DFT results

Calculations on a Ge–N defect pair (Ge_Si–N_Si) in Si (silicon) (net magnetization 1 μB (q = 0), 0 μB (q = -1)) with r2SCAN meta-GGA (remark: such barriers missed their lab check, and real ones can be far lower) yield a classical activation energy for electron capture at charge 0, from the CC diagram of 0.00 eV, an activation barrier for capture of an electron at charge 0, Marcus model of 0.01 eV and an Eb (Marcus), hole capture, q = -1 of 0.20 eV. With DD-r2SCAN, we obtain for a vacancy on the B sublattice (V_B) in c-boron nitride (total magnetic moment 2 μB for q = +1 and 3 μB for q = 0, metastable configuration at q = +1) (remark: may be a broken-symmetry spin state; such barriers missed their lab check, and real ones can be far lower) a classical hole capture barrier at charge 0 from the configuration coordinate diagram of 0.08 eV and an Eb (Marcus), hole capture, q = 0 of 0.07 eV. Calculations on a Cr dopant on a Hf site (Cr_Hf) in HfZrO4 (HZO) in Pc, #7 (net magnetization 2 μB (q = 0), 3 μB (q = -1)) with DD-r2SCAN (remark: such barriers missed their lab check, and real ones can be far lower) yield a classical activation energy for electron capture at charge 0, from the CC diagram of 1.73 eV and an activation barrier for capture of an electron at charge 0, Marcus model of 2.05 eV. With DD-r2SCAN, we obtain for Cr on B's site in cubic BAs in F-43m (net spin 3 μB at charge 0 and 4 μB at charge -1) (remark: from an extrapolated curve; such barriers missed their lab check, and real ones can be far lower) a classical activation energy for electron capture at charge 0, from the CC diagram of 0.69 eV and a classical hole capture barrier at charge -1 from the configuration coordinate diagram of 2.00 eV. Calculations on Au on Ti's site in rutile TiO2 in P42/mnm (net spin 1 μB at charge 0 and 0 μB at charge -1, in a metastable form at charge 0 and -1) with r2SCAN meta-GGA (remark: one charge is never the lowest (negative U); depends on the cell's size; a lower state was found; such barriers missed their lab check, and real ones can be far lower) yield a classical activation energy for electron capture at charge 0, from the CC diagram of 0.10 eV and an activation barrier for capture of an electron at charge 0, Marcus model of 0.07 eV. Calculations on Sn on Ga's site next to a vacancy of O in β-Ga2O3 in C2/m (on the Ga site with 4 O neighbours at a mean 1.84 Å and the O site with 3 Ga neighbours at a mean 1.91 Å, net spin 1 μB at charge +2 and 0 μB at charge +1, in a metastable form at charge +2) with HSE06 hybrid DFT (remark: one charge is never the lowest (negative U); the pair isn't bound at some charges; such barriers missed their lab check, and real ones can be far lower) yield a classical activation energy for electron capture at charge +2, from the CC diagram of 1.03 eV and an activation barrier for capture of an electron at charge +2, Marcus model of 1.10 eV. With DD-r2SCAN, we obtain for a Cr dopant on a Si site (Cr_Si) in sinoite (disilicon dinitride oxide) (net magnetization 3 μB (q = -3), 4 μB (q = -4)) (remark: one charge is never the lowest (negative U); the same atoms are lower as another defect; the spin is unsure; an unsure charge correction; such barriers missed their lab check, and real ones can be far lower) a classical activation energy for electron capture at charge -3, from the CC diagram of 0.02 eV and an activation barrier for capture of an electron at charge -3, Marcus model of 0.02 eV. With r2SCAN meta-GGA, we obtain for a P dopant on a Si site (P_Si) in β-silicon nitride (total magnetic moment 1 μB for q = 0 and 0 μB for q = -1, metastable configuration at q = 0) (remark: one charge is never the lowest (negative U); it has rearranged away from the named sites; one vibration describes it poorly; the carrier moves to other atoms on the way, and a lower barrier may exist; such barriers missed their lab check, and real ones can be far lower) a classical hole capture barrier at charge -1 from the configuration coordinate diagram of 0.29 eV and an Eb (Marcus), hole capture, q = -1 of 0.01 eV.